amorphous InGaZnO4, Ga atom (neighbours O at 1.85, 1.85 and 1.87 Å; H at 1.61 Å; nearest metal Zn at 2.93 Å; 1.61 Å from the defect) at an O vacancy holding one H (charge -1; as H on metal; the missing O was bonded to 1 Ga and 2 Zn; nearest metals Ga at 1.7 Å, Zn at 1.9 Å, Zn at 2.1 Å, Ga at 3.2 Å and Ga at 3.6 Å)
functional: r2SCAN ΔSCF
remark: not checked against measurements; a learned potential made the glass; it may ionize in a larger cell; metals trap two of the electrons, and in HSE06 such forms are almost never as stable as charge +1; without the cell's charged background, about 0.2 eV higher per unit of positive charge
Ga 2p XPS binding energy shift vs. the mean over Ga atoms in the defect-free film: 0.01 eV